Calculated properties

At the r²SCAN level, CuAl7 [P-1, No. 2] shows an average volume per atom of 15.3 Å³ per atom.